V2Ru3Fe3 (space group #160), Ti-for-vanadium substitution (Ti_V) (14-fold site), 1 in 8
functional: r2SCAN
remark: doubtful: it includes the strain energy of another functional's geometry
substitution energy: -0.52 eV

BaLaAgS3 (space group #63), Sb-for-S substitution (SbS) (5-fold site), 1 in 18
functional: optB88-vdW
remark: doubtful: it includes the strain energy of another functional's geometry
substitution energy: 3.26 eV

In2GaPAs2 (space group #1), Ge-for-P substitution (GeP), 1 in 6
functional: PET-OMat-S (machine-learned potential)
substitution energy: 1.07 eV

BaGe7P12 (space group #148), Al-for-Ge substitution (AlGe) (6-fold site), 1 in 14
functional: HSE06
remark: doubtful
substitution energy: -0.50 eV

Ca3Al2Si2 (space group C2/m), Ge substituting for Al, 1 in 10
functional: HSE06
substitution energy: -0.23 eV

hcp yttrium (space group #194), substitutional Zr dopant (ZrY), 1 in 36
functional: r2SCAN
substitution energy: 0.42 eV

LaScB2O6 (space group #148), Y-for-La substitution (YLa), 1 in 4
functional: r2SCAN
substitution energy: 0.02 eV

RhCu3Al6 (space group #156), In-for-Al substitution (InAl) (site 1 of 6), 1 in 18
functional: MACE-MPA-0 (machine-learned potential)
substitution energy: 0.67 eV

Fr2PtH2 (space group #139), Rh-for-Pt substitution (RhPt), 1 in 5
functional: PBEsol
substitution energy: 2.26 eV

P, O substituting for P in a sheet, 1 in 48
functional: HSE06
remark: doubtful: the cell isn't fully relaxed
substitution energy: -0.27 eV

LiRaAgAs2 (space group I-4m2), Pb substituting for As, 1 in 10
functional: r2SCAN
substitution energy: 1.06 eV

ZrSn2S3Se3 (space group P3m1), Cl substituting for S (site 3 of 3), 1 in 12
functional: LDA
remark: doubtful: it includes the strain energy of another functional's geometry
substitution energy: -0.53 eV